Q: What does SevenNet-0 (machine-learned potential) give for Ba1 O6 Ru2 Sn1 in #123?
A: The C11 is 176.8 GPa, the C12 is 185.6 GPa, the C13 is 136.8 GPa, the C33 is 212.1 GPa and the C44 is 60.15 GPa.

Task: estimate the CHGNet 0.3.0+D3(BJ) (machine-learned potential) result for Ag2 O6 W1 Zr1 in #146.
Answer: C11 145.8 GPa, C12 108.9 GPa, C13 53.10 GPa, C33 49.50 GPa and C44 -4.06 GPa

Task: estimate the PET-MAD-S 1.6 (machine-learned potential) result for Au4 Mg4 Pt1 in #139.
Answer: C11 78.49 GPa, C12 105.2 GPa, C13 89.07 GPa, C33 119.1 GPa and C44 55.33 GPa

Task: estimate the PET-OMAD-S (machine-learned potential) result for Hg1 Pb1 S3 Sn1 in #156.
Answer: C11 65.17 GPa, C12 69.76 GPa, C13 52.87 GPa, C33 77.21 GPa and C44 -7.77 GPa